Simulation summary

[HSE06 hybrid DFT] Al3BN2P2 (P-4m2, no. 115), neutral N vacancy, 64-atom supercell: calculated widest DOS gap near the Fermi level E_F = 0.601 eV, calculated electronic gap between occupied and empty levels = 0.601 eV, total magnetization of the cell = 1 μB
[r²SCAN+D4] Ga6P5Sb (P3m1, no. 156), Zn on the Ga site (site 3 of 6), 1/18 substitution: calculated widest DOS gap near the Fermi level E_F = 0.387 eV, calculated electronic gap between occupied and empty levels = 0.000 eV